Simulation summary

formula, case, functional, remark, result
substitutional F at the O site in a-InGaZnO with In:Ga:Zn = 1:3:6, "Fermi level at the conduction band minimum, against ½F2 and ½O2", HISS, "a learned potential made the glass; not checked against measurements; some of its traps are shallow in r2SCAN, and may ionise in a larger cell", standard deviation over sites of the formation energy (charge -1) 0.45 eV
single F-for-O substitution in an amorphous InGaZnO4 model obtained by cooling at 270 K ps⁻¹, "Fermi level at the conduction band minimum, against ½F2 and ½O2", DD-PBE0, "a learned potential made the glass; not checked against measurements; some of its traps are shallow in r2SCAN, and may ionise in a larger cell", standard deviation over sites of the formation energy (charge -1) 0.45 eV
H interstitial in amorphous Ga-Zn-O (Ga:Zn = 1:2), "Fermi level at the conduction band minimum, against ½H2", r²SCAN, "a learned potential made the glass; not checked against measurements; some of its traps are shallow in r2SCAN, and may ionise in a larger cell", standard deviation over sites of the formation energy (charge -1) 0.26 eV
interstitial H in amorphous In-Ga oxide (In:Ga = 2:1), "Fermi level at the conduction band minimum, against ½H2", DD-PBE0, a learned potential made the glass; not checked against measurements, "standard deviation over sites of the formation energy (charge +1) 0.23 eV; standard deviation over sites of the formation energy (charge -1, counting only the hydride at -1) 0.32 eV"
Cl interstitial in amorphous Ga-Zn-O (Ga:Zn = 1:5), "Fermi level at the conduction band minimum, against ½Cl2", DD-PBE0, a learned potential made the glass; not checked against measurements, standard deviation over sites of the formation energy (charge -1) 0.34 eV
V_O in a-In-Ga-Zn-O (In:Ga:Zn = 3:1:1), "Fermi level at the conduction band minimum, against ½O2", DD-PBE0, a learned potential made the glass; not checked against measurements, standard deviation over sites of the formation energy (charge +2) 0.68 eV
substitutional Cl at the O site in a-InGaZnO with In:Ga:Zn = 1:1:4, "Fermi level at the conduction band minimum, against ½Cl2 and ½O2", DD-PBE0, a learned potential made the glass; not checked against measurements, standard deviation over sites of the formation energy (charge +1) 0.68 eV
"H_i defect in amorphous In-Ga-Zn oxide, cation ratio In:Ga:Zn = 1:4:1", "Fermi level at the conduction band minimum, against ½H2", DD-PBE0, "a learned potential made the glass; not checked against measurements; some of its traps are shallow in r2SCAN, and may ionise in a larger cell", standard deviation over sites of the formation energy (charge -1) 0.33 eV